PET-OMAD-S (machine-learned potential) gives Zr3Zn4Si2 (P-62m) an atomic volume of 16.1 Å3/atom.